{"compound": "Li2BC11", "space_group": "Pmm2, #25", "system": "spin-orbit: if heavy", "method": "isotropic Eliashberg theory in r2SCAN", "r2SCAN superconducting transition temperature from isotropic Eliashberg theory including any spin-orbit correction [K]": 0.0}
{"compound": "GaMo2B", "space_group": "P63/mmc, #194", "system": "spin-orbit: if heavy", "method": "isotropic Eliashberg theory in r2SCAN", "r2SCAN superconducting transition temperature from isotropic Eliashberg theory including any spin-orbit correction [K]": 0.0}